Within DD-PBE0 on r2SCAN geometries, a single Ge interstitial in silicon-rich amorphous SiN:H with 13% H content (mean over cells' lowest sites) (remark: not checked against measurements; the glass is a bond-switching model) is found to have a transition level (0/+2) above Ev of 0.86 eV. the second intermediate in the aqueous cleavage of the Si-O bond of SiF3-OZr(OH)3 (a cluster model of a silicate of Zr) by water (3 further explicit waters, in pure water, associative path; at this point: adduct) was studied in B3LYP-D4/C-PCM, where its d(Si–O) for the bond to the leaving group equals 1.698 angstrom. Sr replacing Si (Sr(Si)) in β-silicon nitride was studied in HSE06 (remark: a charge may not be stable; the host's gap may be too narrow), where its acceptor level (-1/0) above Ev equals 1.09 eV and its acceptor level (-1/0) below Ec equals 4.68 eV. wurtzite AlN alloyed with Zn and Zr at 16.7% and 16.7% of the cation sites, respectively ((0001) film at +1% biaxial strain, one quasi-random Al32Zn8Zr8N48 cell, uniform polarization reversal through the layered hexagonal structure) was studied in r2SCAN+rVV10, where its mean anion–cation relative displacement equals 1.084 angstrom and its path-averaged Z* per anion equals -3.00 e. PH3 adsorbed on the clean IrO2(110) surface (coverage 0.83 per nm², intact) was studied in vdW-DF2 (remark: the same calculation in r2SCAN+rVV10 missed its lab check; the thin slab distorts; at best metastable, as a reacted form is lower in r2SCAN+rVV10), where its adsorption energy, negative when adsorption is favourable equals -2.08 eV. Within B3LYP-D4/C-PCM, the third intermediate in the aqueous cleavage of the Si-O bond of SiF3-OSi(OH)3 (a cluster model of SiO2) by H3PO4 (6 further explicit waters, etchant at 1 mol/L, associative path; at this point: adduct) is found to have a d(Si–O) for the bond to the leaving group of 1.872 angstrom. Within r2SCAN, substitutional In on the Si site at the Si core of a Lomer dislocation in silicon carbide in F-43m (Burgers vector 1/2⟨110⟩, line along ⟨110⟩, glide plane (001), core structure: 5/7 ring, one defect per 12.3 Å of line) (remark: this method missed its lab check in Si; the crystal between the cell's cores is strongly sheared) is found to have a defect–dislocation binding energy at EF = EV + 0.34 eV, positive for attraction of 1.94 eV and a defect–dislocation binding energy at EF = EV + 1.66 eV, positive for attraction of 1.75 eV. Within HSE06-D3(BJ)//r2SCAN+rVV10, the etch step (*Si)2(*SiI)SiI + F2(g) → (*Si)2SiIF + *SiIF (F2 breaking the Si-Si dimer bond) on (2×1) Si(100) with one iodine atom chemisorbed on each atom of the surface dimers (1.18 nm² cell) (remark: not checked against measurements; includes the strain of a crowded layer) is found to have a ΔEr for the best of the sites examined (separated reactants to product) of -6.74 eV. Within one-shot HSE06 on r2SCAN+rVV10 orbitals and geometries, an isolated slab with 8 metal-atom layers built from bulk ferroelectric Pca21 HfO2 in the (101) orientation (polar axis c, with 5 H2O taken up on each face per 36 Å² cell) (remark: not checked against measurements; the lowest empty level may be a vacuum state; some molecules are loosely bound and turn easily; sensitive to the arrangement of H; the k-mesh can miss a band edge) is found to have an electron affinity E_vac − EC on the side with positive bound polarization charge of 0.62 eV, an EA (negative polar face) of 4.68 eV and a computed energy gap (counting any surface states) of 3.79 eV. A Si atom (bonded to 3 O at 1.63 to 1.64 Å; 1.5 Å from the defect's centre; 4.1 Å into the amorphous SiO2 from the interface) at an O vacancy (charge 0; 4.6 Å into the amorphous SiO2 from the interface) in a stack of SiO2 on (1-100) 4H-SiC was studied in r2SCAN ΔSCF on HSE06 geometries (remark: atoms' shifts narrowly missed their lab check; one small model of the interface; the frozen core made Si's shifts 12% too large in test molecules), where its Si 2p core-level shift relative to the same atom in the defect-free structure equals -0.91 eV. An In atom (bonded to 6 O; 3.80 Å from the defect) at an O vacancy with one H 3.3 Å away (charge -1; as H on metal; the missing O was bonded to 2 In and 2 Zn; the metals nearest to the vacant site are In at 1.6 Å, Zn at 1.8 Å, Zn at 2.0 Å, Zn at 2.3 Å and Zn at 3.6 Å) in amorphous InGaZnO_x (In/Ga/Zn molar ratio 5/1/6) was studied in HSE06 on r2SCAN geometries (remark: such values missed their lab check, which had only other elements; a learned potential made the glass; it may ionize in a larger cell; metals trap two of the electrons, and in HSE06 such forms are almost never as stable as charge +1; the sign means little, as η is near 1), where its C_Q(¹¹⁵In) equals 179 MHz. 2H-WS2 (P63/mmc) with a substitutional Sb_S density of 3.7×10²⁰ cm⁻³ (1% of the S sublattice) (bulk layered crystal, periodic array of neutral dopants, at the undoped r2SCAN+rVV10 lattice, no spin-orbit coupling) was studied in TASK on r2SCAN+rVV10 geometries (remark: not checked against measurements), where its hole Fermi energy Ev − EF of the undoped host at equal hole density in the rigid-band approximation equals 0.280 eV and its g(EF) of the undoped host in the rigid-band model at equal hole concentration equals 2e+21 per eV per cm³. Within r2SCAN ΔSCF on r2SCAN+rVV10 geometries, a C atom (bonded to 3 H and C; one of 4 alike) of intact adsorbed Si(OEt)4 on bare monoclinic ZrO2(-111) (coverage 0.75 per nm²) (remark: not checked against measurements) is found to have a ΔBE(C 1s) relative to the C bonded to 3 H and C in gaseous tetraethyl orthosilicate of -0.18 eV, an initial-state part of the C 1s shift (relative to C bonded to 3 H and C in gaseous Si(OEt)4) of 0.92 eV and a final-state (screening) part of the C 1s shift (relative to C bonded to 3 H and C in gaseous Si(OEt)4) of -1.10 eV. Within r2SCAN ΔSCF on r2SCAN+rVV10 geometries, a C atom (in C6H18N3Ti; bonded to 3 H and N; one of 6 alike) of the adsorbed product of the step O-H* + Ti(NMe2)4 → O-Ti(NMe2)3* + HNMe2 on In2O3(111) (bixbyite, hydroxylated, bridging OH: 3.4 nm⁻²) (coverage 0.56 per nm²) (remark: its lab check passed, but had no case like this; the product may have lower forms) is found to have an EB(C 1s) (adsorbate-free surface E_vac = 0, calibrated to one experimental line) of 289.80 eV. Sb diffusion via vacancies in ruthenium monosilicide in Pm-3m (on Si's site, paired with a vacancy of Si, rich limits set by the pure elements or spontaneous vacancies, ignoring other compounds) was studied in PBEsol on r2SCAN geometries (remark: the same calculation in r2SCAN missed its lab check; diffusion in real samples may be far faster), where its Ru-rich activation energy for diffusion via equilibrium vacancies equals 2.25 eV and its Si-rich activation energy for diffusion via equilibrium vacancies equals 3.17 eV. Ag replacing Hf (Ag(Hf)) in ordered Hf0.5Zr0.5O2 in Pc (polar orthorhombic phase, Hf and Zr in alternate (001) planes, charge +1, spin 1, about C1 symmetry, nucleus: Zr with 7 O at 2.02 to 2.26 Å, 4.37 Å from the atom with the most spin) was studied in PBEsol on HSE06 geometries (remark: not checked against measurements; a lower, rearranged state exists), where its quadrupole interaction constant eQV_zz/h for zirconium-91 equals -37.1 MHz. Within optB88-vdW//rev-vdW-DF2, SiH2N(C(CH3)(NCH3))(CH3) on Co/Si-terminated CoSi2(110) (remark: the same calculation in rev-vdW-DF2 missed its lab check) is found to have a formation energy ΔEf with respect to gaseous CH4, NH3, SiH4 and H2 of 2.01 eV. Rh(acac)(CO) adsorbed on Rh(100) (acac: acetylacetonate) was studied in rev-vdW-DF2, where its length of the Rh–C bond in the adsorbed state equals 1.96 angstrom. An In atom (bonded to 6 O at 2.05 to 2.62 Å) in amorphous In-Ga oxide (In:Ga = 1:2) (defect-free, quenched sample 3) was studied in HSE06 on r2SCAN geometries (remark: such values missed their lab check, which had only other elements; a learned potential made the glass), where its C_Q(¹¹⁵In) equals 422 MHz. Within optB86b-vdW on r2SCAN geometries, solute Au atoms in vanadium nitride in P-6m2 (rich limits set by the pure elements or spontaneous vacancies, ignoring other compounds) (remark: not checked against measurements) is found to have a V-rich equilibrium activation enthalpy of interstitial diffusion, with its most stable site as the zero of energy of 9.29 eV and a N-rich equilibrium activation enthalpy of interstitial diffusion, with its most stable site as the zero of energy of 12.02 eV. Sn on Hf's site in HfSiO4 in I41/amd (net spin 0 μB at charge 0 and 1 μB at charge -1) was studied in HSE06 + one-dimensional multiphonon theory (remark: one charge is never the lowest (negative U); such values missed their lab check badly, and real capture can be far faster), where its electron capture cross section by direct multiphonon emission at 300 K for the defect in charge state 0 equals 4.1e-16 cm², its electron capture cross section by direct multiphonon emission at 150 K for the defect in charge state 0 equals 4.5e-16 cm², its electron capture cross section by direct multiphonon emission at 450 K for the defect in charge state 0 equals 4.4e-16 cm², its Cn (300 K, direct multiphonon capture, defect charge q = 0 before capture) equals 1.9e-09 cm³/s and its thermal activation energy of σn near 300 K, electron capture at q = 0 equals 0.00 eV. A N–N defect pair (N(O)–N(O)) in C-type yttrium oxide (charge -1, spin 1/2, about C2 symmetry, nucleus: Y with 5 O at 2.25 to 2.35 Å and 1 N at 2.35 Å, 2.35 Å from the atom with the most spin, mean of 2 alike) was studied in r2SCAN on HSE06 geometries (remark: this charge is never the stable one; the isotropic part lacks core polarization), where its isotropic HFCC of ⁸⁹Y equals -27.5 MHz and its A_dip(⁸⁹Y) (A∥ = A_iso + 2A_dip) equals -5.18 MHz. Within r2SCAN+rVV10, the band of the Si-O stretch of OH bonded to Si (mixed with the bend of OH bonded to Si; motion of the slab's own bonds; the higher in wavenumber of 2 such; 2 modes per cell) at the reacting site before the step O-H* + (O)2MoCl3* → (O)3MoCl2* + HCl (earlier: MoCl5 binds at O-H and loses Cl as HCl, then the grafted group loses Cl as HCl to another O-H) on a-SiO2 terminated by OH at an areal density of 4.1 nm⁻² (1.5 nm² cell) (remark: not checked against measurements; one small patch, and a learned potential made the glass; noisy force constants) is found to have an IR intensity per cell from the dynamic dipole normal to the surface of 15 km/mol. Within PBEsol on r2SCAN+rVV10 geometries, a short-circuit capacitor model of (001) HfO2 in the monoclinic P21/c structure, contacted on both sides by RuO2(100) with O termination (8 cation planes thick, clamped to the polar phase's lattice, twofold axis a along the polar phase's long axis, rutile RuO2 strained to fit the film, single domain) (remark: not checked against measurements; an electrode reconstructed; an interface reacted) is found to have an OOP electric field magnitude in the film of 0.0 MV/cm.